Computed values

Q: What does r²SCAN+rVV10 give for Cs2MnTiSe4 (space group Fddd)?
A: The phonon free energy Fph(50 K) is 22 meV/atom, the phonon free energy Fph(100 K) is 14 meV/atom, the phonon free energy Fph(200 K) is -16 meV/atom, the phonon free energy Fph(298 K) is -56 meV/atom, the phonon free energy Fph(600 K) is -225 meV/atom and the phonon free energy Fph(1000 K) is -508 meV/atom.

Task: estimate the PBEsol + SOC result for Hf2AlN MAX phase.
Answer: plasma energy ħω_p 4.1 eV, Fermi-surface rms of the electron group velocity 0.54 ×10⁶ m/s, DOS at EF summed over both spin channels 0.34 per eV per atom, electron–phonon coupling constant λ 0.30, transport e-ph coupling strength (λtr) 0.31 and λtr-weighted median phonon energy 21 meV

Q: What does r²SCAN+U and HSE06 give for BaNiF5 (space group P212121)?
A: The C44 is 31.0 GPa, the C55 is 21.2 GPa and the C66 is 37.6 GPa.

Q: What does DFT (r2SCAN) give for BaCa2WN4 (space group Pmn21)?
A: The maximum longitudinal piezoelectric coefficient e33* is 0.68 C m⁻², the effective d33 along the optimum direction is 17.9 pC/N, the highest shear-mode piezoelectric charge coefficient is 27.1 pC/N, the hydrostatic piezoelectric strain coefficient (magnitude) is 2.7 pC/N, the longitudinal piezoelectric g constant maximised over direction is 142 mV m/N and the (k_t²)_max is 3.8 %.

Task: estimate the r²SCAN+rVV10 and r²SCAN result for ordered Ga0.25Al0.75Sb (space group P-43m).
Answer: C11 87.4 GPa, C12 41.9 GPa and C44 41.7 GPa

Q: What does r²SCAN+rVV10 give for Cd2Zn2Te3Se (space group C2)?
A: The highest phonon frequency ω_max is 218 cm⁻¹, the ωLO,max at Γ is 218 cm⁻¹, the average phonon wavenumber is 120 cm⁻¹, the Debye characteristic temperature from the first moment of the phonon spectrum is 230 K, the width of the widest forbidden frequency range between phonon bands is 0 cm⁻¹ and the ZPE is 22.3 meV/atom.

Q: What does r²SCAN + SOC give for holes in K2MoO2S2 (space group C2/c)?
A: The Seebeck coefficient at 600 K and a carrier concentration of 1e+18 cm⁻³ is 711 μV/K, the Seebeck coefficient at 600 K and a carrier concentration of 1e+19 cm⁻³ is 513 μV/K, the Seebeck coefficient at 600 K and a carrier concentration of 1e+20 cm⁻³ is 314 μV/K and the Seebeck coefficient at 600 K and a carrier concentration of 1e+21 cm⁻³ is 116 μV/K.

Q: What does r²SCAN + SOC give for hole carriers in Bi2ZnO4 (space group C2/m)?
A: The Seebeck coefficient at 300 K and a carrier concentration of 1e+18 cm⁻³ is 540 μV/K, the Seebeck coefficient at 300 K and a carrier concentration of 1e+19 cm⁻³ is 344 μV/K, the Seebeck coefficient at 300 K and a carrier concentration of 1e+20 cm⁻³ is 158 μV/K and the Seebeck coefficient at 300 K and a carrier concentration of 1e+21 cm⁻³ is 64 μV/K.